* triclinic Ra2IBr7 (P1): DFT (r2SCAN) (remark: doubtful) electron band mass 1.78 m₀